crystal & symmetry & system & theory & remark & result & measured \\
\hline
pseudowollastonite-type barium germanate & - & point defect F$_\text{O}$, site 8f at 0.22 0.41 0.39 & HSE06 & - & (+1/-1) CTL above the VBM 3.69 eV; (+1/-1) CTL below the CBM 1.73 eV & - \\
ScSbTe3 & Pnma & Te vacancy, site 4c at 0.29 0.25 0.21 & HSE06 & further charges may be stable & (+2/0) CTL above the VBM 0.31 eV; (+2/0) CTL below the CBM 0.84 eV; (0/-1) CTL above the VBM 0.56 eV; (0/-1) CTL below the CBM 0.59 eV; (-1/-2) CTL above the VBM 0.84 eV; (-1/-2) CTL below the CBM 0.31 eV & - \\
BiGa$_{2}$S$_{4}$ & P4/nnc & point defect P$_\text{S}$ & r2SCAN with HSE06 band edges & - & (0/-1) CTL above the VBM 0.91 eV; (0/-1) CTL below the CBM 2.39 eV & - \\
wurtzite zinc sulphide & - & point defect Cu$_\text{Zn}$ & r2SCAN with HSE06 band edges & further charges may be stable & (0/-1) CTL above the VBM 1.50 eV; (0/-1) CTL below the CBM 1.94 eV & ZnS (phase not stated): defect level above the valence band = 1250 meV (for Cu, acceptor), defect level above the valence band = 1.3 eV (for Cu, acceptor, approximate) \\
Dy$_{3}$AgGeS$_{7}$ & P6$_{3}$ & point defect Sb$_\text{Ge}$ & HSE06 & 4f levels left out & (+1/0) CTL above the VBM 1.77 eV; (+1/0) CTL below the CBM 1.16 eV; (0/-1) CTL above the VBM 1.81 eV; (0/-1) CTL below the CBM 1.12 eV & - \\
TeSe & P1 & point defect As$_\text{Se}$, site 1a at 0.73 0.77 0.84 & r2SCAN+rVV10 with HSE06 band edges & further charges may be stable & (+1/-1) CTL above the VBM 0.07 eV; (+1/-1) CTL below the CBM 0.94 eV & - \\
La$_{4}$Al$_{2}$O$_{9}$ & P2$_{1}$/c & point defect O$_\text{i}$ & r2SCAN with HSE06 band edges & further charges may be stable & (0/-2) CTL above the VBM 2.52 eV; (0/-2) CTL below the CBM 3.19 eV & - \\
Ba$_{2}$SrO$_{3}$ & Immm & point defect Cl$_\text{O}$, site 4j at 0.5 0 0.15 & HSE06 & further charges may be stable & (+1/0) CTL above the VBM 3.54 eV; (+1/0) CTL below the CBM 0.00 eV & - \\
AgZn$_{3}$GaS$_{5}$ & P1 & point defect Ga$_\text{Zn}$, site 1a at 0.5 0.34 1.0 & HSE06 & further charges may be stable & (+1/0) CTL above the VBM 2.82 eV; (+1/0) CTL below the CBM 0.04 eV & - \\
InAl3As4 & P-43m & Sn on In's site & r2SCAN with HSE06 band edges & - & (+1/0) CTL above the VBM 1.97 eV; (+1/0) CTL below the CBM 0.21 eV & - \\
LiBaAs & P$\bar{6}$m2 & point defect O$_\text{As}$ & r2SCAN+rVV10 with HSE06 band edges & - & (+1/0) CTL above the VBM 1.22 eV; (+1/0) CTL below the CBM 0.01 eV & - \\
Hg2CdZnS4 & I-42m & N on S's site & HSE06 & further charges may be stable & (+3/+2) CTL above the VBM 0.30 eV; (+3/+2) CTL below the CBM 1.07 eV; (+2/-1) CTL above the VBM 0.57 eV; (+2/-1) CTL below the CBM 0.79 eV & - \\